Calculated properties

[SevenNet-l3i5 (machine-learned potential)] AlGaIn2As4 (#115): E_form = -0.32 eV/atom